- clean Al(111), ordered monolayer of the amine C18H39N (R-NH2 → RNH2*, R = octadecyl), packing density 4.84 molecules/nm², 1 per supercell: optB88-vdW on rev-vdW-DF2 geometries (remark: not checked against measurements; noisy by about 0.05 eV) work function Φ of the uncoated substrate 4.26 eV
- clean Ta(110), ordered monolayer of the phosphonic acid C11H23O3P (R-PO(OH)2 → RPO3H* + ½ H2, R = undec-10-enyl), packing density 4.35 molecules/nm², 1 per supercell: optB88-vdW on rev-vdW-DF2 geometries (remark: not checked against measurements; noisy by about 0.05 eV) work function Φ of the uncoated substrate 4.99 eV